| formula | space group | theory | result |
|---|---|---|---|
| Ag2GeSiSe4 | No. 31 | r2SCAN+rVV10 | field gradient Vzz (Si) 1.34 ×10²¹ V/m²; field gradient's asymmetry (Si) 0.83 |
| UHf2Se6 | No. 12 | r2SCAN+rVV10 | states at Fermi level with spin-orbit coupling 0.29 per eV per atom |
| LiTl3U2Se6 | No. 12 | r2SCAN+rVV10 | magnetisation 0.14 T; spin polarisation at Fermi level 100 % |
| CrFe2Co | P4/mmm | r²SCAN | energy of formation 0.10 eV per atom |